According to r2SCAN meta-GGA, Hf on In's site near the interface of amorphous HfO2 on amorphous In2O3 (3.0 Å into the amorphous In2O3 from interface 1) (remark: one site in one model; a metastable level in HSE06; the glass itself may hold the carrier; includes a wider rearrangement of the stack; the same calculation in HSE06 missed its lab check) has a (+3/+2) charge transition level above the a-In2O3 VBM of 0.66 eV.